formula	case	method	lowest Mo–F Wiberg bond index	maximum Mo–F Wiberg bond index	molybdenum–oxo Wiberg bond order (WBO)	Wiberg bond index (WBI) between Mo and the hydroxo ligand	WBI for the Mo–O_water bond
uncharged aqueous species [MoOF3(OH)(H2O)]	singlet state, distorted octahedral geometry	ωB97M-V/SMD//B3LYP-D4 with no outer waters	0.62	0.65	1.96	1.02	0.17